DFT results

According to DFT (PBEsol), wurtzite Al0.75Sc0.25N with Si on 6.25% of the cation sites and compensating vacancies on 2.08% of the cation sites ((0001) film at 0% biaxial strain, one quasi-random Al32Sc12Si3N48 cell) (remark: not checked against measurements) has a longitudinal sound speed along c at open circuit of 8.89 km/s. According to PBEsol on r2SCAN+rVV10 geometries, a shorted capacitor of wurtzite Al0.67Sc0.33N (0001) between Pt(111) electrodes (8 cation planes thick, ordered alloy with zigzag chains of the rarer cation, fcc Pt strained to fit the film, abrupt single-domain model, with Al in place of all the outermost cations at its top interface) (remark: not checked against measurements; such voltages were far off in lab checks, mostly with the wrong sign) has a built-in voltage (top electron barrier minus bottom, at zero displacement field) of -0.02 V.